Ca-Ag-Zn compound CaAg$_{4}$Zn$_{2}$ (space group I4/mmm); DFT-HSE06 (remark: doubtful: it includes the strain energy of another functional's geometry); ΔH$_{f}$ -0.17 eV/atom
Hf3Cu (space group P4/mmm), (110) surface, 4.4 Å film; DFT-PBEsol; workfunction 4.01 eV
ordered Cd$_{0.6}$Zn$_{0.4}$Te (space group Cm); WC; directional harmonic mean hole mass ⟨1/m$_{h}$*⟩⁻¹ 0.170 m_0
Hf-Fe-Ni compound Hf$_{3}$Fe$_{2}$Ni (space group P4/mmm), neutral V$_{Ni}$, calculated in a cell of 24 atoms; DFT-r2SCAN; mean radial displacement of the defect's first coordination shell (positive outward) -0.043 Å; greatest distance moved by any host atom 0.063 Å
zinc gallate spinel; DD-RSH-CAM+SOC; theoretical largest energy gap near the Fermi level 6.034 eV; theoretical occupied-unoccupied gap 6.034 eV
magnesium palladium antimonide Mg$_{3}$Pd$_{4}$Sb (space group R$\bar{3}$m), neutral V$_{Sb}$, calculated in a cell of 32 atoms; r2SCAN-L; density of states N(E) averaged over approximately E$_{F}$ ± 0.4 eV 0.383 states/eV per atom
NaAlP2Se6 (space group C2); rVV10; bulk modulus K 26 GPa
Ga$_{5}$AlAs$_{4}$Sb$_{2}$ (space group P3m1), Te$_{Sb}$ (next to 4 Ga), 1 out of 8; DFT-r2SCAN; lattice constant a 4.122 Å; c-axis length 20.36 Å; average of the 4 shortest interatomic distances from the doping site 2.717 Å; relative change in volume per atom 0.768 %
Th3P4-type U$_{3}$Sb$_{4}$; LDA+U (remark: doubtful: the moment doesn't fit the electron count, so bands are partly filled on this k-mesh); maximum atom-resolved spin moment 2.605 Bohr magnetons; vs measured: ordered moment 2.36 μB (Th3P4 type, for U, U5-6 sites, net moment along [001])
Mn2CoAl (space group F-43m), Hg substituting for Al, 1 in 8; DFT-PBEsol (remark: doubtful); theoretical occupied-unoccupied gap 0.000 eV
ordered NbAs$_{0.375}$P$_{0.625}$ (space group Cmm2), neutral P$_{As}$ (site 1 of 2), calculated in a cell of 32 atoms; DFT-HSE06; density of states N(E) averaged over approximately E$_{F}$ ± 0.4 eV 0.162 states/eV per atom
Mn3Co (space group P63/mmc), Fe substituting for Mn, 1 in 18; DFT-HSE06; density of states N(E) averaged over approximately E$_{F}$ ± 0.4 eV 0.670 states/eV per atom
Mn5Si3-type Y$_{5}$Si$_{3}$, Ag$_{Y}$ (8-fold site), 1 out of 30; r2SCAN+rVV10; substitutional energy 1.71 eV
V8AlGe2 (space group C2/m), (100) surface, 10.8 Å film; DFT-r2SCAN; density of states N(E) averaged over approximately E$_{F}$ ± 0.2 eV 0.760 states/eV per atom
Ti-Ni compound Ti$_{5}$Ni$_{7}$ (space group P$\bar{3}$m1), Al$_{Ni}$ (12-fold site), 1 out of 21; HSE03; density of states N(E) averaged over approximately E$_{F}$ ± 0.4 eV 0.866 states/eV per atom
vanadium palladium telluride VPdTe$_{4}$, Bi$_{V}$ in a sheet, 1 out of 6; HISS; M$_{tot}$ per cell 4.111 Bohr magnetons; maximum atom-resolved spin moment 1.730 Bohr magnetons
potassium hafnium tantalum oxide K$_{2}$HfTaO$_{6}$ (space group Fm$\bar{3}$m), neutral N$_{i}$, calculated in a cell of 40 atoms; DFT-PBEsol; density of states N(E) averaged over approximately E$_{F}$ ± 0.4 eV 0.239 states/eV per atom
Ag7Al (space group P4/mmm), neutral Ag vacancy (site 3 of 4), 32-atom cell; r2SCAN-L (remark: doubtful); density of states N(E) averaged over approximately E$_{F}$ ± 0.4 eV 0.308 states/eV per atom
Nb-Mo-Ru compound Nb$_{2}$MoRu$_{9}$ (space group P4/mmm), neutral V$_{Mo}$, 48-atom supercell, elemental reference states; DFT-PBEsol; energy of formation 3.71 eV
Ni2SiO4 (space group Fd-3m), F substituting for O, 1 in 16; DFT-PBEsol; M$_{tot}$ per cell 15 Bohr magnetons; maximum atom-resolved spin moment 1.586 Bohr magnetons
Sc4In3AlN8 (space group Pm), neutral N vacancy (next to 1 Al and 5 Sc), 32-atom cell, from the pure elements; optPBE-vdW (remark: doubtful: it includes the strain energy of another functional's geometry); energy of formation 4.25 eV
scandium(III) sulfide (Sc$_{2}$S$_{3}$) (space group R$\bar{3}$), neutral Sc$_{i}$, 30-atom cell, S-rich growth conditions; DFT-PBEsol; energy of formation 2.54 eV
TaW2Mo, (010) film, about 11 Å thick (on the ordered crystal's own axes), with Ti for the outermost Mo; DFT-PBEsol; density of states N(E) averaged over approximately E$_{F}$ ± 0.2 eV 0.779 states/eV per atom
strontium arsenide Sr$_{2}$As (space group I4/mmm), Bi$_{As}$, 1 out of 10; DFT-r2SCAN; substitutional energy 0.51 eV
W-Mo compound W$_{2}$Mo$_{13}$ (space group P$\bar{1}$), (110) slab, thickness t = 8.4 Å; DFT-PBEsol (remark: doubtful: a label or description may not fit the structure that was computed); specific surface energy 3.58 J m⁻²
MnPd4Pt (space group C2/m); PET-OMat-S (machine-learned potential) (remark: not the ground state); bulk modulus K 119 GPa
La2PdCu3As4 (space group P-4m2), neutral Cu-on-La antisite, 30-atom cell; HISS; density of states N(E) averaged over approximately E$_{F}$ ± 0.4 eV 0.267 states/eV per atom
Mn-Re-Al compound Mn$_{3}$ReAl$_{2}$ (space group Amm2); DFT-r2SCAN; density of states N(E) averaged over approximately E$_{F}$ ± 0.4 eV 0.685 states/eV per atom; excess enthalpy over a mechanical mixture of I4/mmm Mn$_{2}$Al and I4/mmm Re$_{2}$Al 19.34 meV per atom
Mn-Fe compound Mn$_{3}$Fe$_{4}$ (space group I4/mmm), (001) slab, thickness t = 9.8 Å; DFT-PBEsol; density of states N(E) averaged over approximately E$_{F}$ ± 0.2 eV 1.026 states/eV per atom; spin polarization P close to the Fermi level 34.40 %; maximum atom-resolved spin moment 3.479 Bohr magnetons
CuPt-ordered GaP$_{0.5}$As$_{0.5}$(11$\bar{2}$0) slab (space group R3m), thickness t = 5.9 Å; DFT-r2SCAN; specific surface energy 0.85 J m⁻²
Ti-Ta-Ni-Al compound Ti$_{2}$TaNi$_{2}$Al$_{5}$ (space group P4/mbm), (101) slab, thickness t = 3.6 Å; DFT-r2SCAN; specific surface energy 1.96 J m⁻²
Y2IrNi (space group P21/m), (100) surface, 10.4 Å film; DFT-r2SCAN; specific surface energy 1.00 J m⁻²